First-principles data

| formula | system | functional | remark | result |
|---|---|---|---|---|
| InGaZnO₄ | struck O lattice atom, layered, Ga/Zn-ordered, axes b < a < c, PKA bonded to 1 Ga and 3 In, 182-atom supercell, 0 K, recoil ~3° off [010], 43° from the closest bond direction, impact parameter 0.2 Å to the O atom 3.3 Å ahead, single trajectory, recoil energy 15.7 eV | r2SCAN molecular dynamics | may be off, as a trajectory didn't conserve energy well | elapsed time t at peak PE 104.4 fs; PKA displacement at the potential energy maximum 4.25 Å; minimum Ga–Ga distance reached in the cell 2.92 Å; Ga–In distance of closest approach in the simulation cell 3.14 Å; Ga–O distance of closest approach in the simulation cell 1.74 Å; Ga–Zn distance of closest approach in the simulation cell 2.80 Å |
| Sb2Te3 | recoiling Te atom, tetradymite structure, bonded to 3 Sb, 140-atom cell at 0 K, at r2SCAN+rVV10's lattice, kicked along [-1 0.34 0.66 -0.45], 100° from pointing at a bonded neighbour, on a line that passes 1.7 Å from the Te atom 3.5 Å ahead, one trajectory after a recoil of 17.2 eV | r2SCAN molecular dynamics | - | elapsed time t at peak PE 199.1 fs; PKA displacement at the potential energy maximum 3.46 Å; minimum Sb–Sb distance reached in the cell 3.15 Å; Sb–Te distance of closest approach in the simulation cell 2.31 Å; minimum Te–Te distance reached in the cell 2.18 Å |